Computed values

perovskite-phase SrTiO$_3$, (001) film clamped to the lattice of SrIrO3, space group Ima2, pseudocubic axes a ≤ b by PBEsol on r2SCAN+rVV10 geometries (remark: this method missed its lab check) -> optical dielectric constant along the a axis 5.98, optical dielectric constant along the b axis 5.98, high-frequency dielectric constant along c 6.23
8-formula-unit perovskite SrHfO$_3$ cell containing 2 N in place of O and 1 vacant O site, lowest-energy config. found, stress = 0, SG P1, pseudocubic a ≤ b ≤ c by DFT (PBEsol) (remark: the same calculation in PBEsol on the r2SCAN+rVV10 structure missed its lab check) -> optical dielectric constant along the a axis 4.53, optical dielectric constant along the b axis 4.71, high-frequency dielectric constant along c 4.77
RP-phase Ca$_4$Hf$_3$O$_{10}$, fully relaxed, space group P21/c, axes of the ideal Ruddlesden-Popper cell with a ≤ b by PBEsol on r2SCAN+rVV10 geometries (remark: this method missed its lab check; the Ruddlesden-Popper cell can't hold tilts that may lower it) -> optical dielectric constant along the a axis 4.26, optical dielectric constant along the b axis 4.26, high-frequency dielectric constant along c 4.21
perovskite SrZrO3, (111) film at 0% biaxial strain, space group Pnma, pseudocubic axes a ≤ b ≤ c by DFT-LDA (remark: the same calculation in PBEsol on the r2SCAN+rVV10 structure missed its lab check) -> optical dielectric constant along the a axis 4.64, optical dielectric constant along the b axis 4.67, high-frequency dielectric constant along c 4.67
rutile-structured TiO$_2$ with Sb-for-Ti and N-for-O substitutions (2 and 2, respectively, per 8-f.u. supercell), lowest-energy configuration found, relaxed to zero stress, space group Cm, parent rutile axes with a ≤ b by DFT (PBEsol) (remark: the same calculation in PBEsol on the r2SCAN+rVV10 structure missed its lab check) -> optical dielectric constant along the a axis 6.95, optical dielectric constant along the b axis 6.95, high-frequency dielectric constant along c 8.19
a (110) superlattice of rutile TiO2 and SiO2, 2 and 2 cation planes in turn, stress-free, space group Pma2, the ideal rutile cell's axes a ≤ b by DFT-LDA (remark: the same calculation in PBEsol on the r2SCAN+rVV10 structure missed its lab check; its symmetry isn't settled) -> optical dielectric constant along the a axis 5.29, optical dielectric constant along the b axis 5.29, high-frequency dielectric constant along c 6.44
TiO$_2$ in the anatase structure, (001) film at +3% biaxial strain, space group P41212, the ideal anatase cell's axes a ≤ b by PBEsol on r2SCAN+rVV10 geometries (remark: this method missed its lab check) -> optical dielectric constant along the a axis 6.71, optical dielectric constant along the b axis 6.71, high-frequency dielectric constant along c 6.43
rutile TiO2 with 1 Mg for Ti and 1 O vacancy in 8 formula units, lowest arrangement found, (110) film at 0% biaxial strain, space group Cm, the ideal rutile cell's axes a ≤ b by PBEsol on r2SCAN+rVV10 geometries (remark: this method missed its lab check; for one orientation of the dopants) -> optical dielectric constant along the a axis 6.05, optical dielectric constant along the b axis 6.05, high-frequency dielectric constant along c 6.85
rutile TiO2 with 1 Zr for Ti in 8 formula units, (101) film clamped to the lattice of RuO2, space group P-1, the ideal rutile cell's axes by PBEsol on r2SCAN+rVV10 geometries (remark: this method missed its lab check; for one orientation of the dopants) -> optical dielectric constant along the a axis 7.18, optical dielectric constant along the b axis 6.92, high-frequency dielectric constant along c 8.16
perovskite SrTiO$_3$ with 1 Bi and 1 Na both substituting for Sr per 4 formula units, most stable configuration found, stress-free, Pm symmetry, pseudocubic setting (a ≤ b ≤ c) by DFT (PBEsol) (remark: the same calculation in PBEsol on the r2SCAN+rVV10 structure missed its lab check) -> optical dielectric constant along the a axis 6.16, optical dielectric constant along the b axis 6.20, high-frequency dielectric constant along c 5.81
superlattice of alternating (110) layers of perovskite SrTiO$_3$ and SrZrO$_3$, period of 1 + 1 cation layers, stress-free P21 structure, a ≤ b in pseudocubic notation by PBEsol on r2SCAN+rVV10 geometries (remark: this method missed its lab check) -> optical dielectric constant along the a axis 5.18, optical dielectric constant along the b axis 5.20, high-frequency dielectric constant along c 4.85
rutile-structured TiO$_2$ with In-for-Ti and F-for-O substitutions (1 and 1, respectively, per 8-f.u. supercell), lowest-energy configuration found, relaxed to zero stress, space group Cm, parent rutile axes with a ≤ b by DFT (PBEsol) (remark: the same calculation in PBEsol on the r2SCAN+rVV10 structure missed its lab check) -> optical dielectric constant along the a axis 6.39, optical dielectric constant along the b axis 6.39, high-frequency dielectric constant along c 7.24
TiO$_2$ in the rutile structure with Ti partially replaced by Sc and Ta (2 and 2, respectively, in 8 formula units), lowest arrangement found, stress-free, space group Ima2, the ideal rutile cell's axes a ≤ b by DFT (PBEsol) (remark: the same calculation in PBEsol on the r2SCAN+rVV10 structure missed its lab check) -> optical dielectric constant along the a axis 5.96, optical dielectric constant along the b axis 5.96, high-frequency dielectric constant along c 6.93
a (100) superlattice of rutile TiO2 and HfO2, 1 and 1 cation planes in turn, stress-free, space group Cmm2, the ideal rutile cell's axes by DFT (PBEsol) (remark: the same calculation in PBEsol on the r2SCAN+rVV10 structure missed its lab check; its symmetry isn't settled) -> optical dielectric constant along the a axis 5.57, optical dielectric constant along the b axis 5.57, high-frequency dielectric constant along c 5.88
MgO/CaO superlattice (rock salt, (110) orientation), cation planes per layer: 1 and 1 alternating, stress: 0, space group: P4/mmm, axes: pseudocubic, a ≤ b by PBEsol on r2SCAN+rVV10 geometries (remark: this method missed its lab check) -> optical dielectric constant along the a axis 3.71, optical dielectric constant along the b axis 3.71, high-frequency dielectric constant along c 3.68
rutile TiO2 with 1 Al for Ti and 1 Ta for Ti in 8 formula units, lowest arrangement found, (001) film at 0% biaxial strain, space group Cm, the ideal rutile cell's axes a ≤ b by DFT-LDA (remark: the same calculation in PBEsol on the r2SCAN+rVV10 structure missed its lab check) -> optical dielectric constant along the a axis 6.56, optical dielectric constant along the b axis 6.56, high-frequency dielectric constant along c 7.56
perovskite SrTiO$_3$ with 1 Sr replaced by La and 1 Ti by Al in a supercell of 4 formula units, minimum-energy configuration among those tried, (001) film, biaxial strain ε$_∥$ = -1%, SG P2, a$_{pc}$ ≤ b$_{pc}$ by PBEsol on r2SCAN+rVV10 geometries (remark: this method missed its lab check; for one orientation of the dopants) -> optical dielectric constant along the a axis 5.66, optical dielectric constant along the b axis 5.79, high-frequency dielectric constant along c 5.70
4-formula-unit SrTiO$_3$ perovskite supercell with 1 Ba substituted for Sr, (001) film clamped to the lattice of LaNiO3, space group Cmm2, pseudocubic axes a ≤ b by DFT-LDA (remark: the same calculation in PBEsol on the r2SCAN+rVV10 structure missed its lab check; for one orientation of the dopants) -> optical dielectric constant along the a axis 6.30, optical dielectric constant along the b axis 6.23, high-frequency dielectric constant along c 5.55
perovskite-phase SrTiO$_3$, (110) film clamped to the lattice of LaNiO3, space group Imma, pseudocubic axes a ≤ b by DFT-LDA (remark: the same calculation in PBEsol on the r2SCAN+rVV10 structure missed its lab check) -> optical dielectric constant along the a axis 6.39, optical dielectric constant along the b axis 6.39, high-frequency dielectric constant along c 6.34
SrTiO$_3$ (perovskite, 8 f.u.) with Sc-for-Ti substitution (×1) and interstitial H (×1), lowest-energy config. found, stress = 0, SG P1, pseudocubic a ≤ b ≤ c by PBEsol on r2SCAN+rVV10 geometries (remark: this method missed its lab check) -> optical dielectric constant along the a axis 5.73, optical dielectric constant along the b axis 5.61, high-frequency dielectric constant along c 5.65
perovskite-phase LaScO$_3$, orthorhombic Pnma film, (110) epitaxy, isotropic in-plane strain +2%, pseudocubic axes b ≥ a by PBEsol on r2SCAN+rVV10 geometries (remark: this method missed its lab check) -> optical dielectric constant along the a axis 5.12, optical dielectric constant along the b axis 5.12, high-frequency dielectric constant along c 4.97
rutile-type TiO$_2$ with 1 Zr substituted for Ti per 8 formula units, C2 phase under (001) epitaxial strain of +2%, referred to ideal rutile axes a ≤ b by PBEsol on r2SCAN+rVV10 geometries (remark: this method missed its lab check) -> optical dielectric constant along the a axis 6.46, optical dielectric constant along the b axis 6.46, high-frequency dielectric constant along c 8.02
RP-phase Sr$_3$Hf$_2$O$_7$, (001)-oriented film under -2% biaxial strain, space group C2/c, axes of the ideal Ruddlesden-Popper cell with a ≤ b by DFT (PBEsol) (remark: the same calculation in PBEsol on the r2SCAN+rVV10 structure missed its lab check) -> optical dielectric constant along the a axis 4.22, optical dielectric constant along the b axis 4.22, high-frequency dielectric constant along c 4.26
RP-phase Sr$_2$TiO$_4$, (001) film clamped to the lattice of SrRuO3, space group I4/mmm, the ideal Ruddlesden-Popper cell's axes a ≤ b by DFT (PBEsol) (remark: the same calculation in PBEsol on the r2SCAN+rVV10 structure missed its lab check) -> optical dielectric constant along the a axis 5.11, optical dielectric constant along the b axis 5.11, high-frequency dielectric constant along c 4.84